Calculated properties

HN(CH3)2 adsorbed on Mo(111)
functional: RPBE//rev-vdW-DF2
remark: the same calculation in rev-vdW-DF2 missed its lab check on binding energies
harmonic-oscillator adsorption free energy at 10 Pa, 200 °C: 0.61 eV
harmonic-oscillator adsorption free energy at 10 Pa, 300 °C: 0.85 eV
harmonic-oscillator adsorption free energy at 10 Pa, 400 °C: 1.09 eV